Calculated properties

Compound; Symmetry; System; observed; Method; WF [eV]
molybdenum carbide Mo6C5; C2/m; (110) facet, 8.9 Å slab; -; DFT-PBE; 4.06
tin(II) oxide; -; In substituting for Sn (InSn) in a sheet, 5.56% In doping; -; DFT (r2SCAN); 4.95
rock-salt TiN; Fm-3m; (001) surface, 4.2 Å film; TiN (Fm-3m): work function = 3.74 eV; DFT-PBEsol; 2.64
intermetallic Ti2CuAl; Pmmm; (110) facet, 4.7 Å slab; -; DFT-PBE; 4.51
C16 Al2Cu; -; (101) facet, 9.5 Å slab; -; PBE+D4; 4.55
vulcanite (cupric telluride); Pmmn; 2D form, layer number N = 1; -; PBE+D3(BJ); 4.34
tantalum silicide TaSi; P63/mmc; (0001) facet, 9.8 Å slab; -; DFT (LDA); 4.79
iron dibromide; -; Cu substituting for Fe (CuFe) in a sheet, 25% Cu doping; -; DFT-PBE; 5.48